Simulation summary

compound  symmetry  method  result
Ca2ScRh7As3  I-4m2, No. 119  r²SCAN  distance between the nearest rhodium and arsenic atoms 2.32 Å; dNN(Rh–Rh) 2.77 Å; distance between the nearest scandium and rhodium atoms 2.77 Å; distance between the nearest calcium and arsenic atoms 3.08 Å
La3Y3Al22  Cm  r²SCAN  dNN(Al–Al) 2.60 Å; distance between the nearest yttrium and aluminum atoms 3.13 Å; distance between the nearest lanthanum and aluminum atoms 3.19 Å
α-WCl6  -  r2SCAN+rVV10  distance between the nearest tungsten and chlorine atoms 2.29 Å
RbCuCoCl5  P1  r2SCAN+U+rVV10  distance between the nearest cobalt and chlorine atoms 2.25 Å; distance between the nearest copper and chlorine atoms 2.27 Å; distance between the nearest rubidium and chlorine atoms 3.23 Å
CaAgCrF6  P-31c, No. 163  r2SCAN+U  distance between the nearest chromium and fluorine atoms 1.92 Å; distance between the nearest calcium and fluorine atoms 2.27 Å; distance between the nearest silver and fluorine atoms 2.46 Å
MgAuAs  P63/mmc  r²SCAN  distance between the nearest gold and arsenic atoms 2.51 Å; distance between the nearest magnesium and gold atoms 3.10 Å
Ba7Ti2Ta4O21  R-3m, No. 166  r²SCAN  distance between the nearest tantalum and oxygen atoms 1.85 Å; distance between the nearest titanium and oxygen atoms 1.85 Å; distance between the nearest barium and oxygen atoms 2.67 Å
Mo3Se3I  R-3, No. 148  r²SCAN  distance between the nearest molybdenum and selenium atoms 2.56 Å; distance between the nearest molybdenum and iodine atoms 2.80 Å
NaTlNiF6  P-31c, No. 163  r2SCAN+U  distance between the nearest nickel and fluorine atoms 2.01 Å; distance between the nearest thallium and fluorine atoms 2.18 Å; distance between the nearest sodium and fluorine atoms 2.32 Å
Pd6InO8  Fm-3m, No. 225  r²SCAN  distance between the nearest palladium and oxygen atoms 2.00 Å; distance between the nearest indium and oxygen atoms 2.28 Å
BaCuZnGa  R3m, No. 160  r²SCAN  distance between the nearest copper and zinc atoms 2.49 Å; distance between the nearest zinc and gallium atoms 2.58 Å; distance between the nearest barium and copper atoms 3.27 Å
BaCa2Mg  P4mm, No. 99  r²SCAN  distance between the nearest calcium and magnesium atoms 3.42 Å; distance between the nearest barium and magnesium atoms 3.80 Å; dNN(Ca–Ca) 3.84 Å
Sr2NiSi3  Fmmm  r²SCAN  distance between the nearest nickel and silicon atoms 2.26 Å; distance between the nearest strontium and silicon atoms 3.28 Å
CaYCu2Si4  Amm2, No. 38  r²SCAN  distance between the nearest copper and silicon atoms 2.29 Å; distance between the nearest yttrium and silicon atoms 3.02 Å; distance between the nearest calcium and silicon atoms 3.05 Å
Ti4AuAsN2  P-6m2, No. 187  r²SCAN  distance between the nearest titanium and nitrogen atoms 2.09 Å; distance between the nearest titanium and arsenic atoms 2.58 Å; distance between the nearest titanium and gold atoms 2.84 Å
C18H22N2O10  P-1, No. 2  r2SCAN+rVV10  distance between the nearest hydrogen and oxygen atoms 0.98 Å; distance between the nearest hydrogen and nitrogen atoms 1.01 Å; distance between the nearest carbon and hydrogen atoms 1.08 Å; distance between the nearest carbon and oxygen atoms 1.23 Å; dNN(C–C) 1.33 Å
FrScS2  R-3m  r2SCAN+rVV10  distance between the nearest scandium and sulfur atoms 2.63 Å; distance between the nearest francium and sulfur atoms 3.48 Å
Sr2IrIn3  P63/mmc, No. 194  r²SCAN  distance between the nearest iridium and indium atoms 2.89 Å; distance between the nearest strontium and indium atoms 3.37 Å
K2GeSeS2  C2/m, No. 12  r2SCAN+rVV10  distance between the nearest germanium and sulfur atoms 2.16 Å; distance between the nearest germanium and selenium atoms 2.29 Å; distance between the nearest potassium and sulfur atoms 3.09 Å
La3Ti2O4N3  I-4m2, No. 119  r²SCAN  distance between the nearest titanium and nitrogen atoms 1.92 Å; distance between the nearest titanium and oxygen atoms 1.98 Å; distance between the nearest lanthanum and oxygen atoms 2.36 Å; distance between the nearest lanthanum and nitrogen atoms 2.60 Å
CsCu(BF4)2  R-3, No. 148  r²SCAN  distance between the nearest boron and fluorine atoms 1.40 Å; distance between the nearest copper and fluorine atoms 2.26 Å; distance between the nearest cesium and fluorine atoms 3.06 Å
Ti2VO5  C2/c, No. 15  r2SCAN+U  distance between the nearest titanium and oxygen atoms 1.83 Å; distance between the nearest vanadium and oxygen atoms 2.08 Å
Cs2RbPb2I7  I4/mmm  r2SCAN+rVV10  distance between the nearest lead and iodine atoms 3.13 Å; distance between the nearest cesium and iodine atoms 3.77 Å; distance between the nearest rubidium and iodine atoms 4.27 Å
Ba3Sr4Ag  P4/mmm, No. 123  r²SCAN  distance between the nearest strontium and silver atoms 3.45 Å; dNN(Sr–Sr) 3.76 Å; dNN(Ba–Ba) 4.08 Å
Co3ZnB2  C2/m  r²SCAN  dNN(B–B) 1.89 Å; distance between the nearest cobalt and boron atoms 2.00 Å; distance between the nearest zinc and boron atoms 2.50 Å
Fe3Ni12Al  P4/mmm, No. 123  r²SCAN  distance between the nearest iron and nickel atoms 2.46 Å; dNN(Ni–Ni) 2.47 Å; distance between the nearest nickel and aluminum atoms 2.49 Å
Sr2Pt2O7  Fd-3m  r²SCAN  distance between the nearest platinum and oxygen atoms 2.01 Å; distance between the nearest strontium and oxygen atoms 2.27 Å
Pt4Au5  I4/mmm  r²SCAN  dNN(Pt–Pt) 2.76 Å; dNN(Au–Au) 2.83 Å
high-pressure spodumene (LiAlSi2O6)  -  r²SCAN  distance between the nearest silicon and oxygen atoms 1.59 Å; distance between the nearest aluminum and oxygen atoms 1.82 Å; distance between the nearest lithium and oxygen atoms 2.06 Å
Na2PtS3  C2/m, No. 12  r²SCAN  distance between the nearest platinum and sulfur atoms 2.41 Å; distance between the nearest sodium and sulfur atoms 2.71 Å
Ta3PdCu  I4mm, No. 107  r²SCAN  distance between the nearest palladium and copper atoms 2.69 Å; distance between the nearest tantalum and copper atoms 2.71 Å; distance between the nearest tantalum and palladium atoms 2.76 Å; dNN(Ta–Ta) 2.81 Å
Sc2Pt2Al3Ge  Cm  r²SCAN  distance between the nearest platinum and aluminum atoms 2.49 Å; distance between the nearest platinum and germanium atoms 2.57 Å; distance between the nearest scandium and platinum atoms 2.74 Å